Calculated properties

We ran spin-polarised G0W0 from r²SCAN (with r²SCAN+U's spin-orbit coupling added) on Cu1 Mn1 O4 V1 in Cmcm (start: r²SCAN) and found that its band gap by G0W0 from r2SCAN with spin-orbit coupling is 1.90 eV, its splitting of the conduction edge between the spins by G0W0 from r2SCAN with spin-orbit coupling is 0.00 eV and its margin from the conduction edge up to the lowest empty d level by G0W0 from r2SCAN with spin-orbit coupling is 0.00 eV.
When La1 Rh1 S3 in Pnma is calculated with QSGW with the vertex, the band gap by QSGW with the vertex is 1.28 eV and the least direct gap by QSGW with the vertex is 1.33 eV.